Ba5Bi2OSe (P4/mmm) / PBEsol / elastic stiffness constant C13: 19.56 GPa / elastic stiffness constant C33: 66.79 GPa / elastic stiffness constant C44: 16.39 GPa / isotropic Poisson ratio (VRH): 0.260 / longitudinal acoustic velocity (polycrystalline average): 3.232 km/s / shear sound speed (polycrystalline): 1.841 km/s
TlYTe2 (R3m) / vdW-DF3-opt1 / elastic stiffness constant C13: 25.32 GPa / elastic stiffness constant C33: 65.66 GPa / elastic stiffness constant C44: 21.73 GPa / isotropic Poisson ratio (VRH): 0.278 / longitudinal acoustic velocity (polycrystalline average): 2.986 km/s / shear sound speed (polycrystalline): 1.657 km/s